Simulation summary

We ran DFT-r2SCAN on tetragonal (P42/nmc) Hf0.5Zr0.5O2 with Mg on 6.25% of the cation sites and compensating vacancies on 3.12% of the O sites (clamped to the polar phase's (001) plane at -2% biaxial strain, in its own lowest orientation, one quasi-random Hf15Zr15Mg2O62 cell) (remark: the same calculation in r2SCAN+rVV10 missed its lab check; the tetragonal cell is distorted, and is tetragonal only on average) and found that its ⟨ε^S⟩, static relative permittivity is 33.2, its static dielectric constant ε33 along the film normal (fixed strain, 4-fold axis along the normal) is 20.2, its minimum principal static dielectric constant (clamped, constant strain) is 20.1, its middle principal static relative permittivity at fixed strain is 34.5 and its largest principal low-frequency dielectric constant, clamped (fixed strain) is 44.9.
We ran r2SCAN+rVV10 on Al(NMe2)3 adsorbed on hydroxylated monoclinic ZrO2(-111), with 4.5 bridging OH per nm² (adsorbed as the whole molecule, 0.75 per square nanometre) (remark: a bond of the surface opens) and found that its shortest bond from adsorbate N to surface Zr is 2.38 Å, its shortest bond from adsorbate Al to surface O is 1.84 Å, its largest change in aluminum-nitrogen bond length on adsorption is 0.200 Å and its largest change in carbon-nitrogen bond length on adsorption is 0.036 Å.
We ran DFT-r2SCAN on a Si vacancy close to the SiO2/strained Si0.75Ge0.25(001) interface (in-plane lattice constant of Si) (3.3 Å into the Si0.75Ge0.25 from interface 2, at a site bonded to 1 Ge + 3 Si, Fermi level at the VBM of Si0.75Ge0.25, against Si) (remark: one site in one model; the defect moves or rebonds away from this site; a lower state of another sort isn't counted; not converged with the cell's size; not checked against measurements) and found that its E_f (q = +2) is 3.37 eV.
When the intermediate in the aqueous cleavage of the Sn-O bond of Sn(OH)3-OSn(OH)2CH3 (a cluster model of a tin-oxo resist) by H3PO4 (3 further explicit waters, etchant at 1 mol/L, a path on which the metal first binds the new group; at this point: with the bond whole and a new group other than water on the metal) is calculated with ωB97M-V/SMD//B3LYP-D4, the Wiberg bond index (WBI) for the Sn-O bond to the departing group is 0.38, the IAO charge on the central Sn atom is 1.95 e and the partial charge on the leaving oxygen from intrinsic atomic orbital analysis is -0.86 e.
We ran DD-PBE0 on HSE06 geometries on a complex of a P substitutional on Si and a missing C atom (P(Si)–V(C)) in 4H-carborundum (space group P63mc) (4H polytype, charge 0, spin 1/2, on the quasi-cubic site of C and the quasi-cubic site of Si, about Cs symmetry, nucleus: C with 4 Si at 1.88 to 1.91 Å, 4.76 Å from the atom with the most spin, mean of 2 alike) and found that its carbon-13 contact hyperfine coupling is 33.8 MHz, its anisotropic ¹³C HFC A_aniso (A∥ = A_iso + 2A_aniso) is 4.15 MHz and its spin density integrated over the atom's Voronoi cell is 0.045 electrons.
We ran DFT-HSE06 on substitutional Ge on the Se site in freestanding 2H-WSe2 monolayer (remark: such values missed their lab check) and found that its ε(+/0) − Ev is -0.12 eV, its Ec − ε(+/0) is 2.20 eV, its defect level ε(+1/0) with respect to the vacuum level is -5.60 eV, its ε(0/-) − Ev is 0.92 eV, its Ec − ε(0/-) is 1.16 eV and its defect level ε(0/-1) with respect to the vacuum level is -4.55 eV.
When a Si substitutional on Ru (Si(Ru)) in ruthenium monoaluminide (space group Pm-3m) (Δμi ≤ 0 and vacancy E_f ≥ 0 as the only bounds on the rich limits, no limits from other compounds) is calculated with PBEsol on r2SCAN geometries (remark: not checked against measurements), the Si impurity formation energy in the Ru-rich limit, referenced to bulk Si is 0.58 eV and the Si impurity formation energy in the Al-rich limit, referenced to bulk Si is -0.68 eV.
We ran HSE06 (partly with r2SCAN force constants) + T-matrix and Boltzmann transport on a B substitutional on Ga (B(Ga)) in IGZO (space group R3m) (ordered model, q = +2, B relaxed off-site, without phonon–carrier scattering, n_def = 1×10²⁰ cm⁻³) (remark: the same calculation in r2SCAN missed its lab check on dopants that give free carriers; the defect's scattering is probably a little low; the real, disordered material conducts heat much less well) and found that its average phonon-defect scattering rate at 0.5 THz due to force-constant changes only is 0.11 ns⁻¹, its average phonon-defect scattering rate at 1 THz due to force-constant changes only is 1.9 ns⁻¹, its average phonon-defect scattering rate at 1.5 THz due to force-constant changes only is 12 ns⁻¹, its average phonon-defect scattering rate at 2 THz due to force-constant changes only is 56 ns⁻¹, its average phonon-defect scattering rate at 3 THz due to force-constant changes only is 95 ns⁻¹ and its average phonon-defect scattering rate at 4 THz due to force-constant changes only is 110 ns⁻¹.
We ran DFT-HSE06 on wurtzite GaN with Ca on 8.33% of the cation sites and Ge on 8.33% of the cation sites (stress-free, one quasi-random Ga40Ca4Ge4N48 cell, single domain) (remark: not checked against measurements) and found that its piezoelectric constant e33 is 0.78 C/m2, its piezoelectric constant e31 is -0.39 C/m2, its piezoelectric constant e15 is -0.32 C/m2 and its piezoelectric modulus e31,f of a laterally clamped film is -0.62 C/m2.
We ran ωB97M-V//r2SCAN+rVV10 on SiCl4 adsorbed on diamond(100)-(2×1), with one H on each dimer atom (coverage 0.99 per nm², intact) (remark: not checked against measurements) and found that its ΔE_ads (negative means binding) is -0.42 eV.
When the reaction [C6H6N]* + Ru(tmm)(CO)3 → [C6H6N]Ru(tmm)(CO)2* + CO (Ru(tmm)(CO)3 = tricarbonyl(trimethylenemethane)ruthenium) at a full inhibitor layer of aniline (bound by aniline → C6H6N* + ½ H2; 4.5 per nm²), less one molecule per cell, on pristine (100) surface of TiN (1.78 nm² periodic slab model) is calculated with rev-vdW-DF2//r2SCAN+rVV10 (remark: not checked against measurements), the energy change of reaction from isolated reactants to adsorbed products is 1.14 eV and the overall reaction energy, separated reactants to separated products is 1.22 eV.
We ran DFT-r2SCAN on amorphous GaZnO_x with Ga/Zn = 1/1 (atomic ratio) (remark: a learned potential made the glass) and found that its percentage of O atoms with coordination number 2 is 1 %, its percentage of O atoms with coordination number 3 is 65 % and its percentage of O atoms with coordination number 4 is 34 %.
We ran CCSD(T)//ωB97X-D3(BJ) on the gas-phase dissociative electron attachment e⁻ + SnCl2(CO) → SnCl2⁻ + CO (remark: not checked against measurements) and found that its thermochemical threshold at 0 K is -1.42 eV.
We ran DFT-r2SCAN on a Ga atom (neighbours O at 1.87, 1.88, 1.90, 2.01 and 2.21 Å; nearest metal Ga at 3.08 Å; 4.47 Å from the defect) at an O vacancy (charge +1; the missing O was bonded to 1 In and 2 Ga; nearest metals Ga at 1.8 Å, Ga at 2.0 Å, In at 3.1 Å, Ga at 3.2 Å and Zn at 3.3 Å) in amorphous In-Ga-Zn oxide (In:Ga:Zn = 1:4:1) (remark: a learned potential made the glass; this form is never the stable one in HSE06) and found that its s contribution to the local spin moment in the PAW sphere is 0.004 electrons, its spin-up minus spin-down p occupancy of the atom's PAW sphere is 0.002 electrons and its d contribution to the atomic spin moment inside the PAW sphere is 0.001 electrons.
When dissociative electron attachment to gas-phase BBrI yielding BI⁻ + Br is calculated with PBE0-D3(BJ)//ωB97X-D3(BJ) (remark: not checked against measurements), the thermochemical threshold at 0 K is 2.51 eV.
When La1 Ru3 Si2 (space group P6/mmm) (DFT-r2SCAN optimised crystal structure) is calculated with r2SCAN + Boltzmann transport with a constant relaxation time (remark: this method missed its lab check on Hall coefficients for a constant mean free path; the mean Hall coefficient's sign depends on the scattering that is assumed; so anisotropic that a polycrystal's value can lie far from the mean), the ordinary RH at 295 K (H ∥ a, low-field limit, negative if electron-like) is 8.01 ×10⁻¹⁰ m³/C, the 295 K low-field ordinary Hall coefficient (B along c, electrons negative, holes positive) is -10.5 ×10⁻¹⁰ m³/C and the 295 K ordinary Hall coeff. (low field, avg. over directions, − for electrons, + for holes) is 1.83 ×10⁻¹⁰ m³/C.
When the first transition state in the aqueous cleavage of the Ga-O bond of Ga(OH)2(H2O)-OGa(OH)2(H2O) (a cluster model of Ga2O3) by H2O2 (keeping its O-O bond) (3 further explicit waters, etchant at 1 mol/L, a path on which the metal first binds the new group; at this point: Ga-O forms) is calculated with B3LYP-D4/C-PCM, the internuclear distance of the scissile Ga–O bond to the leaving group is 1.906 Å, the absolute value of the imaginary frequency is 55 cm⁻¹, the d(Ga–O) of the forming bond is 2.797 Å and the forming bond–leaving group bond angle is 73 degrees.
We ran DFT-r2SCAN on N at the Σ7 (321)[-111] symmetric tilt grain boundary in fcc Rh (one solute atom per 0.81 nm²) (remark: not checked against measurements; the host has moments that may be an artifact) and found that its ΔEFS, interstitial solute from bulk Rh to the cleaved surface, solute not relocated after cleavage (negative if bound) is -2.12 eV.
When a single Ru adatom on the Ru_0.75Pt_0.25 surface alloy on Ru(0001) (alloyed in the top layer only) is calculated with transition-state theory on PBEsol with r2SCAN+rVV10's prefactor (remark: not checked against measurements; the added element's arrangement is assumed), the rate constant k_hop(25 °C) per path, easiest direction is 2.5e-07 s⁻¹, the rate constant k_hop(100 °C) per path, easiest direction is 0.0019 s⁻¹, the rate constant k_hop(250 °C) per path, easiest direction is 51 s⁻¹ and the rate constant k_hop(400 °C) per path, easiest direction is 14000 s⁻¹.
When the reaction Ir(C2H4)(acac)* → Ir(C2H4)* + acac* on Ir(111) (acac: acetylacetonate) is calculated with optB88-vdW//rev-vdW-DF2 (remark: this method puts whole depositions too far uphill), the ΔE of reaction with adsorbates at infinite separation is 0.01 eV.
We ran DFT (LDA) on polar orthorhombic Hf0.5Zr0.5O2 (space group 29) with cation-site Al at 6.25% and compensating O vacancies on 1.56% of the O sublattice ((001) film, -3% biaxial strain, Hf15Zr15Al2O63 SQS cell, single domain, axis 1 = long axis, axis 3 ∥ P (fluorite reference)) (remark: not checked against measurements) and found that its effective thin-film piezoelectric coefficient d33,f (substrate-clamped, along the surface normal) is -0.57 pm/V.
When an O atom (bonded to 2 In and 2 Zn; 2.93 Å from the defect) at an O vacancy (charge 0; the missing O was bonded to 1 In, 1 Ga and 2 Zn; nearest metals Ga at 1.7 Å, In at 1.9 Å, Zn at 2.0 Å, Zn at 2.6 Å and Ga at 2.8 Å) in amorphous In-Ga-Zn oxide (In:Ga:Zn = 2:1:3) is calculated with DFT-r2SCAN (remark: such values missed their lab check; a learned potential made the glass; it may ionize in a larger cell; the sign means little, as η is near 1), the ¹⁷O C_Q is -3.17 MHz and the electric field gradient asymmetry parameter is 0.90.
When the gas-phase reaction BiH2Br → BiH + HBr is calculated with ωB97M(2)//PBE0-D3(BJ) (remark: not checked against measurements; spin-orbit coupling is treated only roughly), the ΔrH(298 K) is 92.3 kJ mol⁻¹.
We ran DD-RSH-CAM on a Hf substitutional on Mg (Hf(Mg)) in rock-salt magnesia and found that its emission bandwidth at 300 K for hole capture by a center of charge +1 is 0.80 eV.
We ran r2SCAN+rVV10 on polar orthorhombic Hf0.5Zr0.5O2 (space group 29) with cation-site Lu at 6.25% and compensating O vacancies on 1.56% of the O sublattice ((111) film, +2% epitaxial strain, one Hf15Zr15Lu2O63 SQS supercell) and found that its Born effective charge Z* of Lu (average) is 3.85 e, its Born effective charge Z* of Hf (average) is 5.22 e, its Born effective charge Z* of Zr (average) is 5.29 e and its Born effective charge Z* of O (average) is -2.62 e.
We ran harmonic transition-state theory on rev-vdW-DF2 on the reaction SiF2* → SiF* + F* on Si-terminated PtSi(011) (axes b < a < c) (remark: this method missed its lab check on barriers) and found that its log10 of the rate constant of the forward reaction in s⁻¹ at 200 °C is 5.3, its log10 of the rate constant of the forward reaction in s⁻¹ at 300 °C is 6.5, its log10 of the rate constant of the forward reaction in s⁻¹ at 400 °C is 7.4, its log₁₀(k_−1/s⁻¹), reverse step, per site with θ = 1 for each reacting adsorbate, T = 300 °C is 4.1 and its log10 of the reactive sticking coefficient at 300 °C is 0.0.
When an isolated neutral V–Rh atom pair (energies in the center-of-mass system, classical scattering by the repulsive branch of the lowest state identified) is calculated with scalar-relativistic ωB97M-V (remark: not checked against measurements), the σm at 100 eV is 3.64 Å², the σm at 300 eV is 2.37 Å², the σm at 1000 eV is 1.35 Å² and the σm at 3000 eV is 0.705 Å².
We ran transition-state theory on optB88-vdW//r2SCAN+rVV10 on HfCl4 adsorbed on a full inhibitor layer of acetic acid (bound by AcOH → C2H3O2* + ½ H2; 6.8 per nm²), less one molecule per cell, on clean (0001) surface of cobalt (1.47 nm² periodic slab model) (remark: not checked against measurements; the inhibitors move aside, over an unknown barrier; with estimated vibrations) and found that its activation energy for molecular desorption from the Arrhenius equation at 250 °C is 2.34 eV, its log10 of the rate constant for non-dissociative desorption in s⁻¹ at 150 °C is -10.3, its log10 of the rate constant for non-dissociative desorption in s⁻¹ at 250 °C is -5.0 and its log10 of the rate constant for non-dissociative desorption in s⁻¹ at 350 °C is -1.4.
We ran r2SCAN+rVV10 on a stack of MoSe2, WSe2 and WSe2 (bottom to top) in AbA BcB CbC stacking (stacking sequence read from the bottom up, capital letters denote anions, lattice-matched by strain) (remark: not checked against measurements) and found that its CBM weight on layer 2 from the bottom is 0.00 % and its CBM weight on layer 3 from the bottom is 0.00 %.
When an isolated pair of neutral Zn and Ru atoms (lowest electronic state found, relative to the separate atoms) is calculated with scalar-relativistic MP2 (remark: not checked against measurements), the pair potential V(r) at r = 2.2 Å is -0.492 eV and the pair potential V(r) at r = 2.4 Å is -0.593 eV.
We ran ωB97X-D3(BJ) on WF6 + TiCl4 → WClF5 + TiCl3F (gas-phase ligand exchange) and found that its entropy change of the reaction at 298 K and 1 bar is 26.5 J/(mol K) and its ΔZPE_rxn is -0.4 kJ mol⁻¹.
When gaseous Mo(NCMe) (name: (acetonitrile)molybdenum) is calculated with ωB97M-V//ωB97X-D3(BJ) (remark: not checked against measurements), the vertical IE is 6.96 eV and the adiabatic ionization energy (AIE) including structural rearrangement of the cation is 5.40 eV.